DFT (r2SCAN) gives monoclinic Co1 Sb1 Y4 (#11) a sizes of spin moments (with spin-orbit coupling, Co) of 1.14 μB.

r²SCAN+rVV10 gives monoclinic F8 H2 Pb1 Rh1 (#12) an electrons per atom (filled shells, H 1s) of 0.3, a band centre from the valence band top (filled shells, H 1s) of -7.96 eV, an electrons per atom (filled shells, F 2p) of 5.5 and a band centre from the valence band top (filled shells, F 2p) of -4.18 eV.

r²SCAN+rVV10 predicts that Cs2TcBr2Cl4 (C2/m) has a net moment of 0.00 μB per atom.

r²SCAN+rVV10 gives monoclinic P2 Se1 Te3 Y6 (#12) an interband ε2 (3 eV) of 4.5 and an interband ε2 (5 eV) of 9.3.